DFT results

Task: estimate the HSE06 result for an O vacancy near the amorphous Al2O3/β-Ga2O3(-201) interface (3.1 Å into the β-Ga2O3 from interface 2, at a site bonded to 3 Ga) (remark: one site in one model; this method missed its lab check).
Answer: effective correlation energy U (negative for negative-U behavior), charge state +1 -0.50 eV

Q: What does PBEsol give for N solute at the Cu(111)∥bcc-Ta(110) CSL interface (A = 0.78 nm² per solute, coincidence lattice of 14:10 surface meshes, azimuthal rotation 10.2°, Ta strained by 3.1% and -2.7%) (remark: not checked against measurements; an idealized interface, with no sites tried inside the Ta)?
A: The E_seg,min (from a bulk Cu interstitial site, negative if bound) is -4.44 eV.

Task: estimate the DD-PBE0 on HSE06 geometries result for a vacancy of Hf in HfO2 (space group Pca21) (charge -3, spin 1/2, about C1 symmetry, nucleus: Hf with 7 O at 2.00 to 2.27 Å, 2.12 Å from the atom with the most spin) (remark: this charge is never the stable one; the electron may be partly the host's own).
Answer: net spin within the atom's Voronoi cell -0.009 electrons

Task: estimate the transition-state theory on optB88-vdW//r2SCAN+rVV10 result for bis(cyclopentadienyl)dimethylhafnium adsorbed on a full inhibitor layer of (dimethylamino)trimethylsilane (bound by SiMe3(NMe2) → SiC5H14N* + ½ H2; 2.0 per nm²), less one molecule per cell, on bare W(110) (1.48 nm² cell) (remark: not checked against measurements; with estimated vibrations).
Answer: Arrhenius activation energy Ea,des for desorption of the intact molecule, T = 250 °C 1.70 eV, log10[k_des,mol (s⁻¹)] at 150 °C 0.0, log10[k_des,mol (s⁻¹)] at 250 °C 3.9 and log10[k_des,mol (s⁻¹)] at 350 °C 6.5

Q: What does a collision-limit estimate on ωB97M(2)//PBE0-D3(BJ) give for the gas-phase reaction PCl2(NCO) → PCl2 + NCO (remark: not checked against measurements)?
A: The upper-bound log10 k(p→∞) at 200 °C, with k in s⁻¹ is -20.9, the upper-bound log10 k(p→∞) at 300 °C, with k in s⁻¹ is -14.0 and the upper-bound log10 k(p→∞) at 400 °C, with k in s⁻¹ is -9.3.

Q: What does RPBE//rev-vdW-DF2 give for the F-precovered (16.9 atoms/nm²) Si termination of tetragonal MoSi2(112) with one H adatom added (lateral cell area: 1.24 nm²) (remark: the same calculation in rev-vdW-DF2 missed its lab check on clean surfaces; the surface itself rearranges; may include a further rebuilding of the surface)?
A: The formation energy E_f with respect to gaseous H2 is 0.05 eV and the adsorption energy difference from the bare surface (positive if weaker) is 0.52 eV.

Task: estimate the ωB97M-V//ωB97X-D3(BJ) result for the gas-phase electron-impact dissociative ionization RuH(CO)3 + e⁻ → CO⁺ + RuH(CO)2 + 2e⁻ (remark: not checked against measurements).
Answer: thermodynamic energy threshold E_thr at 0 K 15.72 eV

Task: estimate the r2SCAN-D4//PBE0-D3(BJ) result for the gas-phase reaction Si(NMe2)3(OiPr) → SiH(NMe2)3 + Me2CO (remark: not checked against measurements).
Answer: 298 K reaction enthalpy 168.6 kJ/mol

Q: What does r2SCAN (VASP) give for B_Si at the (111) CTB in Si (elemental silicon) (space group Fd-3m) (defect charge of -1)?
A: The net atomic charge of B from Bader analysis, site nearest the fault plane is -1.2 e, the closest boron–silicon contact at the position nearest the plane of the fault is 2.083 Å, the off-center displacement of B at the site closest to the fault plane is 0.00 Å, the net atomic charge of B from Bader analysis, far from the fault is -1.2 e, the distance from B to its nearest Si neighbor in the bulk-like region far from the fault is 2.084 Å and the B off-site displacement (far from the fault plane) is 0.00 Å.

Task: estimate the LAK with a full core hole on r2SCAN geometries result for an O atom (neighbours Ga at 1.84 Å (which has 4 O), Zn at 1.95 Å (5 O), Zn at 2.04 Å (4 O), In at 2.15 Å (6 O)) in amorphous InGaZnO_x (In/Ga/Zn molar ratio 3/1/2) (defect-free, quenched sample 2, rearranged to a lower-energy structure, broadened by 1 eV, energy axis aligned to the experimental ZnO peak) (remark: not checked against measurements; a learned potential made the glass).
Answer: maximum cross-section σ_max of the 1st of 3 O K-edge absorption peaks 1.20 Mb, oxygen K-edge photoabsorption cross section at peak 2 of 3 0.72 Mb and photoabsorption cross-section σ at the 3rd of 3 O K-edge peaks 0.48 Mb

Q: What does HSE06 ΔSCF on r2SCAN+rVV10 geometries give for a B atom (bonded to 3 H, and to O of the surface) of intact adsorbed BH3 on surface-hydroxylated (0001) α-Al2O3 (areal density of bridging OH = 15.3 nm⁻²) (at a coverage of 0.73/nm²) (remark: not checked against measurements)?
A: The ΔBE(B 1s) vs. gas-phase BH3 (reference B bonded to 3 H) is -4.60 eV.

Task: estimate the DD-RSH-CAM result for a sodium-on-strontium substitution in cubic strontium titanium oxide.
Answer: shortest Na–O bond length, q = +1 2.28 Å, off-center displacement of Na (charge state +1) 0.24 Å, shortest Na–O bond length, q = -1 2.71 Å and off-center displacement of Na (charge state -1) 0.04 Å

Task: estimate the PBE0-D3(BJ) result for the gas-phase reaction SiMe3(NH2) → SiMe3 + NH2.
Answer: reactant Si-N distance to the leaving group 1.732 Å, total Mayer-Wiberg bond order to the leaving ligand 0.88, reciprocal of the compliance constant of the bond that breaks 368 N/m, total Bader charge of the departing ligand in the reactant complex -0.79 e and bond snapping energy (electronic, unrelaxed fragments) 453 kJ/mol

Q: What does harmonic transition-state theory on optB88-vdW//rev-vdW-DF2 give for the reaction CuI* + Al* → AlI* + Cu* on Al-terminated θ-CuAl2(001) (remark: the same calculation in rev-vdW-DF2 missed its lab check on barriers; the saddle is only one stage's, and another may be higher; a lower minimum lies just before the saddle; DFT didn't follow the whole path)?
A: The log10 k_fwd (s⁻¹ per site, unit coverages) at 200 °C is 8.5, the log10 k_fwd (s⁻¹ per site, unit coverages) at 300 °C is 9.4 and the log10 k_fwd (s⁻¹ per site, unit coverages) at 400 °C is 10.0.

Q: What does transition-state theory on optB88-vdW//r2SCAN+rVV10 give for the reaction O-[C5H13O2Si]* + Hf(MeCp)2Me(OMe) → O-Hf(MeCp)2(OMe)* + [C5H13O2Si]Me (Hf(MeCp)2Me(OMe) = methoxo(methyl)bis(methylcyclopentadienyl)hafnium) at a full inhibitor layer of trimethoxy(propyl)silane (bound by Si(nPr)(OMe)3 + H* → SiC5H13O2* + CH4O; 2.8 per nm²), less one molecule per cell, on amorphous SiO2 with 4.1 OH per 100 Å² of surface (1.45 nm² supercell, gas pressure 10 Pa) (remark: not checked against measurements; a spectator ligand has slipped on or left its metal; an unconfirmed saddle; one patch of a glass that a learned potential made; the separated products may be too high; the slab has a lower form; with estimated vibrations)?
A: The log10 of the net rate per site in s⁻¹ at 150 °C, for this reaction in the absence of competing ones is -18.1, the log10 of the net rate per site in s⁻¹ at 250 °C, for this reaction in the absence of competing ones is -15.2 and the log10 of the net rate per site in s⁻¹ at 350 °C, for this reaction in the absence of competing ones is -13.2.

Task: estimate the rev-vdW-DF2 result for the elementary step *SiHOC(CH3)(CHC(CH3)(O)) → *acac + *SiH over PtSi(011) (Si-terminated, cell with b < a < c) (acac: acetylacetonate) (remark: this method missed its lab check; a much lower path may exist).
Answer: activation energy from the adsorbed reactant 1.55 eV

Q: What does r2SCAN+rVV10 give for Zn/Zr co-substituted wurtzite AlN with cation-site fractions of 8.33% Zn and 8.33% Zr ((0001) film, εxx = εyy = -1%, single SQS cell (Al40Zn4Zr4N48))?
A: The cell volume per cation is 21.45 Å³, the c/a axial ratio is 1.611, the mean u parameter is 0.3818 and the (σxx + σyy)/2 with z along the plane normal, tensile positive is -4.3 GPa.

Task: estimate the HSE06 on r2SCAN geometries result for an In atom (with a share of the trapped electrons; neighbours O at 2.07 and 2.19 Å; nearest metal Zn at 2.67 Å; 1.97 Å from the defect) at an O vacancy holding one H (charge -1; as H on metal; the missing O was bonded to 3 In and 1 Zn; nearest metals Zn at 1.6 Å, In at 2.0 Å, In at 2.3 Å, In at 2.5 Å and Ga at 3.6 Å) in amorphous InGaZnO4 (remark: such values missed their lab check, which had only other elements; a learned potential made the glass; metals trap two of the electrons, and in HSE06 such forms are almost never as stable as charge +1; the sign means little, as η is near 1).
Answer: ¹¹⁵In quadrupolar coupling constant C_Q 548 MHz and η (EFG) 0.97

Q: What does ωB97M-V//ωB97X-D3(BJ) give for gaseous SiClBr2I (name: dibromochloroiodosilane) (remark: not checked against measurements)?
A: The EA_vert is 0.12 eV, the adiabatic electron affinity is 1.39 eV and the vertical detachment energy (VDE) of the anion is 2.82 eV.

Q: What does r2SCAN give for the carbon-hydrogen pair (C_Si–H_i) in beta-trisilicon tetranitride (charge -1, Cs symmetry, atom: the defect's C, with 1 H and 3 N as neighbours) (remark: the defect has a further local mode, which wasn't calculated)?
A: The on-site IFC along the stiffest principal axis (rest of the lattice fixed) is 53.4 eV/Å², the on-site force constant along the intermediate principal axis (all other atoms fixed) is 33.9 eV/Å² and the on-site force constant along the softest direction (all other atoms fixed) is 22.6 eV/Å².

Q: What does HSE06 on r2SCAN geometries give for an O atom (bonded to 4 In at 2.15 to 2.30 Å) in amorphous InGaZnO_x (In/Ga/Zn molar ratio 10/1/1) (melt-quench model no. 3, without defects) (remark: such values missed their lab check; a learned potential made the glass)?
A: The C_Q(¹⁷O) is 1.41 MHz.

Task: estimate the scalar-relativistic r2SCAN result for an isolated neutral Sc–Ag atom pair (pair potential normalized to the Coulomb repulsion of the bare nuclei, lowest electronic state obtained) (remark: not checked against measurements).
Answer: screening function at an interatomic distance of 2 Å 4.26e-05, screening function at an interatomic distance of 2.2 Å -0.000148 and screening function at an interatomic distance of 2.4 Å -0.000257

Task: estimate the ωB97M-V/SMD//B3LYP-D4 result for the acidic hydrolysis of SiF3-OH at the Si-O bond by H3O⁺ in aqueous solution (3 extra explicit H2O, [etchant] = 1 M, associative pathway) (remark: this method missed its lab check; probably too high, as the hydronium must stay beside the bond).
Answer: ΔE_elec of the reactant complex vs. separated reactants -28.4 kJ/mol, relative electronic energy of TS1 (Si–O bond forming, separated reactants = 0) -18.4 kJ/mol, ΔEel (separated reactants → INT1 adduct) -36.5 kJ/mol, electronic energy of the second transition state (2 hydrogen transfers) with respect to the isolated reactants -4.3 kJ/mol, electronic energy of the adduct intermediate IM2 with respect to the separated reactants -36.5 kJ/mol and TS3 electronic energy (Si-O bond breaks, vs. free reactants) -17.1 kJ/mol

Q: What does PBEsol give for Mo_4 on ML 1T-PtSe2 (best structure from the search, no reaction with the substrate) (remark: the same calculation in r2SCAN+rVV10 missed its lab check; rests on an intact structure that is metastable against reacting with the surface; the program warned about an electronic state; the heaped form may be barely stable, or a saddle)?
A: The island binding energy per atom with respect to well-separated adatoms (> 0 if bound) is 1.73 eV and the ΔE for detaching one adatom to infinite separation on the surface is 2.35 eV.

Task: estimate the r2SCAN+rVV10 result for tantalum-doped 2H-MoTe2 (P63/mmc) at a doping level of 4.1×10²⁰ atoms/cm³ (3.12% Mo-site substitution) (layered bulk, ordered array of neutral dopants, undoped r2SCAN+rVV10 cell) (remark: not checked against measurements; rough, as the carriers share unlike valleys).
Answer: average linear lattice strain if the cell were allowed to relax -0.009 %, (c − c₀)/c₀ expected on cell optimisation -0.453 %, fractional change in lattice spacing normal to c if the supercell were relaxed 0.212 %, ratio of linear lattice strain to dopant concentration, ε/N -0.23 Å³ and calculated band gap change due to dopant-induced lattice strain alone -0.029 eV

Q: What does optB88-vdW//r2SCAN+rVV10 give for the reaction [C4H9S]* + GaCl3 → Cl* + [C4H9S]GaCl2* at a full inhibitor layer of butanethiol (bound by BuSH → C4H9S* + ½ H2; 5.9 per nm²) on Mo(110) (clean surface) (slab cell with a surface area of 1.54 nm²) (remark: not checked against measurements)?
A: The E(adsorbed products) − E(separated reactants) is -0.78 eV and the reaction energy between isolated reactants and isolated products is 1.23 eV.

Task: estimate the r2SCAN+rVV10 result for the 4-formula-unit SrTiO3 perovskite supercell with 1 La substituted for Sr and 1 Al for Ti ((001) epilayer, -3% biaxial strain, most stable atomic arrangement identified, sp. gr. P2) (remark: not checked against measurements; for one orientation of the dopants).
Answer: calculated bandgap 2.46 eV

Task: estimate the scalar-relativistic LDA result for an isolated neutral Se–Sn atom pair (lowest electronic state found, head-on collision, vs. center-of-mass energy) (remark: not checked against measurements).
Answer: closest-approach distance at 1000 eV 0.662 Å and closest-approach distance at 3000 eV 0.4694 Å

Task: estimate the LDA result for w-AlN:B with B at 4.17% of cation sites ((0001) film, -3% biaxial strain, Al46B2N48 SQS cell, homogeneous polarization switching via the h-BN-like structure).
Answer: Ps = ΔP/2 along the c axis 153.8 μC/cm²

Q: What does HSE06 ΔSCF give for an O atom (bonded to 2 Si at 1.63 to 1.64 Å with an angle of 142°; 3.2 Å from the defect's centre; 1.7 Å into the amorphous SiO2 from the interface) at a Si dangling bond (backed by three Si, a model of the Pb1 centre) (charge 0; spin moment 1 μB; 0.6 Å into the Si from the interface) in a stack of nitrided SiO2 on Si(001) (remark: atoms' shifts narrowly missed their lab check; one small model of the interface; the mean of any spin-split line)?
A: The O 1s binding energy shift with respect to the same atom without the defect is -0.03 eV.

Q: What does HSE06 (relaxed in HSE06) give for substitutional F at the O site in a-InGaZnO with In:Ga:Zn = 2:1:1 (site-averaged value) (remark: a learned potential made the glass; not checked against measurements; some sites trap no further electrons; some of its traps are shallow in r2SCAN, and may ionise in a larger cell)?
A: The transition level (+/-) below Ec is -0.78 eV.

Task: estimate the r2SCAN+rVV10 on rescaled rev-vdW-DF2 geometries result for tantalum incorporated at one Si lattice site 4.4 Å beneath the Si-terminated (111) surface of TiSi2 (C54) (indexed with a < b < c) (remark: the same calculation in rev-vdW-DF2 missed its lab check on pure metals; the clean surface is partly reconstructed).
Answer: substitution energy of Ta for Si relative to bulk Ta and bulk Si 1.53 eV